First-principles data

At the LC-ωPBE-D3(BJ)/SMD//B3LYP-D4 with no outer waters level, the aqueous equilibrium [Ba(H2O)9]²⁺ + C2H4O7P2⁴⁻ ⇌ [Ba(C2H4O7P2)(H2O)4]²⁻ + 5 H2O (ligand, in any protonation state: 1-hydroxyethane-1,1-diphosphonate) (remark: the same calculation in ωB97M-V/SMD missed its lab check; the method's mean absolute error on like measurements is 10.4 log units) shows a log10 of the binding constant at 25 °C of 19.8.

At the ωB97M-V/SMD//B3LYP-D4 with 12 explicit outer waters plus a DLPNO-CCSD(T) correction found without them level, the aqueous complex-formation reaction Sn(CH3N5)(OH)(H2O)2⁺ + CH2N5⁻ = Sn(CH2N5)(CH3N5)(OH)⁰ + 2 H2O (ligand, in any protonation state: 5-aminotetrazolate) (remark: the same calculation in ωB97M-V/SMD missed its lab check; the method's mean absolute error on like measurements is 2.3 log units) shows a log10 of the binding constant at 25 °C of 6.3.

At the ωB97M-V/SMD//B3LYP-D4 with 12 explicit outer waters level, the ligand substitution reaction [Rh(NH3)5(H2O)]³⁺ + NH3 → [Rh(NH3)6]³⁺ + H2O in water (remark: this method missed its lab check; the method's mean absolute error on like measurements is 2.5 log units) shows a log10 of the binding constant at 25 °C of 6.6 and a standard Gibbs energy of reaction at 25 °C of -37.4 kJ/mol.